Computed values

formula; symmetry; functional; result
Ta-Be-Ga compound TaBeGa; P6₃/mmc; derived from VASP (r²SCAN) and from the RPA on formation and cohesion (on r²SCAN's orbitals); excess of the RPA's formation energy over the functional's 0.00 eV per atom
AgBSe2; I-42d; a fit to the RPA's screening (on r²SCAN's bands); inverse range of the screening 1.33 Å⁻¹
rubidium selenide Rb₂Se₂; P6̄2m; diffusion Monte Carlo on cohesion (with LDA's fixed nodes, against r²SCAN); correction by diffusion Monte Carlo to the cohesive energy 0.07 eV per atom
barium cadmium sulfide BaCdS₂; Pnma; r²SCAN+rVV10; computed band gap 2.12 eV
Zn2HfO4; C2/m; r²SCAN+rVV10; formation energy -2.53 eV per atom
ordered MgSe₀.₈S₀.₂; I4̄; DFT (r2SCAN); net magnetic moment 0.00 μB per atom
monoclinic potassium hexafluoroyttrate; -; DFT (r2SCAN); "density 2.88 g/cm³; energy above competing phases 22 meV/atom; cohesive energy 4.76 eV/atom"
Ag3AsS3; R3c; hybrid DFT (HSE06); net magnetic moment 0.00 μB per atom